First-principles data

According to r²SCAN+rVV10, the band of the O-H stretch of OH bonded to Si (2 modes per cell) at the reacting site before the step O-H* + InMe3 → O-InMe2* + CH4 on low-cristobalite SiO<sub>2</sub>(101) (single-silanol coverage: 4.9 nm⁻²) (cell covering 1.6 square nanometres) (remark: not checked against measurements) has an infrared intensity per cell for polarization perpendicular to the surface of 8.9 km/mol.
At the PBEsol level, the band of the Si-H stretch of SiH bonded to two Si (one mode per cell) at the reacting site after the step H* + H* → H2(g) (with both atoms from the first of two neighbouring top atoms that aren't dimerised (SiH-H and SiH-H); each site atom also has an outer H) on Si(001)(2×1)-H (cell covering 2.4 square nanometres) (remark: not checked against measurements; the product may have lower forms; rough, from few k-points) shows an IR band intensity per simulation cell (sum over both field directions parallel to the surface) of 8.8 km/mol.